Fe3Si (Fm-3m), -3.6% uniaxial strain along [110]; r²SCAN+rVV10; computed band gap 0.00 eV [observed: unstrained Fe3Si (Fm-3m): band gap 0 eV (metallic, no gap)]
rhombohedral AlInS3 (R3c); HSE06 hybrid DFT; computed band gap 2.58 eV